Calculated properties

We ran HISS on hydrogen at an interstitial site near the junction of monoclinic-phase HfO2(001) and amorphous SiO2 (0.6 Å into the monoclinic HfO2 from interface 2, bonded to 1 O at charge +2, bonded to 1 Hf + 1 Si at charge -1) (remark: one site in one model; a metastable level in HSE06; a lower state of another sort isn't counted; the H stays a proton, with its electrons on the stack's own atoms; its depth differs with its charge; the same calculation in HSE06 missed its lab check) and found that its (+1/0) charge transition level above the VBM of monoclinic HfO2 is 5.79 eV and its (0/-1) charge transition level above the VBM of monoclinic HfO2 is 3.89 eV.